[r2SCAN+U+rVV10] MgCoWCl₇ (P2/c, No. 13) (remark: the magnetic order is undecided): largest site-resolved magnetic moment = 2.67 μB, spontaneous magnetization = 0.00 T
[r²SCAN] Sr₂InTcO₆ (P4/m, No. 83): largest site-resolved magnetic moment = 1.02 μB, spontaneous magnetization = 0.00 T
[r²SCAN] Gd₆IrAu₂ (P6̄2m, No. 189): largest site-resolved magnetic moment = 7.48 μB, spontaneous magnetization = 2.38 T, absolute DOS spin polarization at EF = 45 %, energy of the lowest non-ferromagnetic order relative to the ferromagnetic state = 22 meV per magnetic atom
[GGA-PBE] Gd2O2Te (I4/mmm): largest site-resolved magnetic moment = 6.77 μB, spontaneous magnetization = 0.00 T, energy of the lowest non-ferromagnetic order relative to the ferromagnetic state = -8 meV per magnetic atom
[r²SCAN] CaYRh₂O₆ (Amm2, No. 38): largest site-resolved magnetic moment = 0.25 μB, spontaneous magnetization = 0.00 T, energy of the lowest non-ferromagnetic order relative to the ferromagnetic state = -4 meV per magnetic atom
[r²SCAN] W2Mn3B5 (Amm2): largest site-resolved magnetic moment = 2.75 μB, spontaneous magnetization = 0.93 T, absolute DOS spin polarization at EF = 2 %, energy of the lowest non-ferromagnetic order relative to the ferromagnetic state = 37.4 meV per magnetic atom
[r2SCAN+U] Ba₂MnNbO₆ (I4/mmm, No. 139): largest site-resolved magnetic moment = 3.34 μB, spontaneous magnetization = 0.00 T, energy of the lowest non-ferromagnetic order relative to the ferromagnetic state = -9 meV per magnetic atom
[r2SCAN+U] LiFeF₃ (Fddd, No. 70): largest site-resolved magnetic moment = 3.44 μB, spontaneous magnetization = 0.00 T, energy of the lowest non-ferromagnetic order relative to the ferromagnetic state = -1.1 meV per magnetic atom
[r²SCAN] Na5Mn24O48 (P4/m): largest site-resolved magnetic moment = 2.98 μB, spontaneous magnetization = 0.00 T, absolute DOS spin polarization at EF = 0.0 %, energy of the lowest non-ferromagnetic order relative to the ferromagnetic state = -32 meV per magnetic atom
[r2SCAN+U] Li4Co3CrO8 (R-3m): largest site-resolved magnetic moment = 2.38 μB, spontaneous magnetization = 0.00 T
[GGA-PBE] Al₃VO₆ (R3, No. 146): largest site-resolved magnetic moment = 1.48 μB, spontaneous magnetization = 0.00 T, energy of the lowest non-ferromagnetic order relative to the ferromagnetic state = -2 meV per magnetic atom
[r²SCAN] BaCuNiO3 (P-1) (remark: the magnetic order is undecided): largest site-resolved magnetic moment = 0.72 μB, spontaneous magnetization = 0.00 T, absolute DOS spin polarization at EF = 81 %, energy of the lowest non-ferromagnetic order relative to the ferromagnetic state = -0.5 meV per magnetic atom
[r2SCAN+U] Rb₄Fe₃F₁₃ (P2/m, No. 10): largest site-resolved magnetic moment = 4.04 μB, spontaneous magnetization = 0.00 T, energy of the lowest non-ferromagnetic order relative to the ferromagnetic state = -79 meV per magnetic atom
[r²SCAN] Mn₂CoCuSb₂ (I4̄2d, No. 122): largest site-resolved magnetic moment = 3.90 μB, spontaneous magnetization = 0.90 T, absolute DOS spin polarization at EF = 71 %, energy of the lowest non-ferromagnetic order relative to the ferromagnetic state = 134 meV per magnetic atom
[PBE+U] Ni7O8 (Fm-3m): largest site-resolved magnetic moment = 1.69 μB, spontaneous magnetization = 0.00 T, energy of the lowest non-ferromagnetic order relative to the ferromagnetic state = -81 meV per magnetic atom
[r²SCAN] U₅N₆S₄ (I4/mmm, No. 139): largest site-resolved magnetic moment = 1.05 μB, spontaneous magnetization = 0.21 T, absolute DOS spin polarization at EF = 100 %, energy of the lowest non-ferromagnetic order relative to the ferromagnetic state = 7 meV per magnetic atom
[r²SCAN] Lu₂Co₇ (R3̄m, No. 166): largest site-resolved magnetic moment = 1.87 μB, spontaneous magnetization = 0.99 T, absolute DOS spin polarization at EF = 67 %, energy of the lowest non-ferromagnetic order relative to the ferromagnetic state = 72 meV per magnetic atom
[r²SCAN] MgUHf2N4 (I4/mmm): largest site-resolved magnetic moment = 1.30 μB, spontaneous magnetization = 0.00 T, absolute DOS spin polarization at EF = 0.0 %, energy of the lowest non-ferromagnetic order relative to the ferromagnetic state = -56.1 meV per magnetic atom
[GGA-PBE] K3Fe2Si2O8 (P-4): largest site-resolved magnetic moment = 3.39 μB, spontaneous magnetization = 0.00 T, absolute DOS spin polarization at EF = 0.0 %, energy of the lowest non-ferromagnetic order relative to the ferromagnetic state = -10 meV per magnetic atom
[r²SCAN] Ti₂V₇Fe (P4/mmm, No. 123): largest site-resolved magnetic moment = 1.52 μB, spontaneous magnetization = 0.00 T, absolute DOS spin polarization at EF = 0.0 %
[r2SCAN+U] FeRu(PO₄)₂ (C2/m, No. 12): largest site-resolved magnetic moment = 3.43 μB, spontaneous magnetization = 0.00 T, energy of the lowest non-ferromagnetic order relative to the ferromagnetic state = -6 meV per magnetic atom
[r²SCAN] Y₂MnCo₃ (P6₃/mmc, No. 194): largest site-resolved magnetic moment = 3.44 μB, spontaneous magnetization = 0.81 T, absolute DOS spin polarization at EF = 38 %, energy of the lowest non-ferromagnetic order relative to the ferromagnetic state = 41 meV per magnetic atom
[r²SCAN] Fe₁₀Co₂P₅ (C2/m, No. 12): largest site-resolved magnetic moment = 2.49 μB, spontaneous magnetization = 0.00 T, absolute DOS spin polarization at EF = 0.0 %, energy of the lowest non-ferromagnetic order relative to the ferromagnetic state = -7 meV per magnetic atom
[r²SCAN] Mn2VSe3 (R3m): largest site-resolved magnetic moment = 4.38 μB, spontaneous magnetization = 0.30 T, energy of the lowest non-ferromagnetic order relative to the ferromagnetic state = -116 meV per magnetic atom